Simulation summary

Within PBEsol, ZrTiVO (Immm, #71) is found to have an average bond length from V to its 2 closest atoms of 2.021 angstrom.